HfZrO4 in Cmmm, Al on Hf's site, in the growth that favours it most by r²SCAN with HSE06 band edges => formation energy at the VBM for charge state +2 1.42 eV, formation energy at the VBM for charge state 0 2.35 eV, formation energy at the VBM for charge state -1 3.24 eV
Ca₂HfO₄ in No. 55, N-for-O substitution (N_O), 4g site at (0.23, 0.04, 0), under growth conditions most favorable to the defect by r²SCAN with HSE06 band edges => formation energy at the VBM for charge state +2 0.20 eV